DFT results

Crystal & Space group & Functional & Result \\
\hline
TlAs & P21/c & r2SCAN+rVV10 & total magnetic moment per atom 0.00 μB per atom \\
MoCrB$_{4}$ & R$\bar{3}$m & r2SCAN meta-GGA & volume per atom 8.7 Å3/atom \\